With DFT-LDA, we obtain for L10 PdAu (remark: doubtful: it includes the strain energy of another functional's geometry) a mixing energy relative to Pd and Au in the Fm-3m structure of -53.10 meV atom⁻¹. With GGA-PBEsol, we obtain for L12 PdAu3 (Pm-3m, No. 221) (remark: doubtful: it includes the strain energy of another functional's geometry) a mixing energy relative to Pd and Au in the Fm-3m structure of -76.38 meV atom⁻¹. With WC, we obtain for L12 Pd3Au (Pm-3m, No. 221) a mixing energy relative to Pd and Au in the Fm-3m structure of -43.01 meV atom⁻¹.